Calculated properties

An O atom (of a hydroxyl; neighbours Zn at 2.00 Å (which has 4 O), Zn at 2.15 Å (4 O), In at 2.18 Å (6 O); H at 0.979 Å; 0.98 Å from the defect) at interstitial H (charge +1; as a hydroxyl; nearest metals Zn at 2.5 Å, Zn at 2.5 Å, In at 2.6 Å, Zn at 2.7 Å and Ga at 3.1 Å) in amorphous InGaZnO4 (1 eV broadening, energy scale calibrated to ZnO's measured peak) was studied in r²SCAN with half a core hole (remark: such values missed their lab check; a learned potential made the glass; includes a lasting rearrangement of the glass), where its O K-edge absorption onset at a cross section of 0.25 Mb equals 533.80 eV, its center of mass of the O K-edge XAS spectrum between 528 and 548 eV equals 540.15 eV, its E<sub>peak</sub> (O K-edge XAS, peak 1 of 2) equals 535.0 eV and its O K-edge NEXAFS peak energy (2nd peak out of 2) equals 539.1 eV.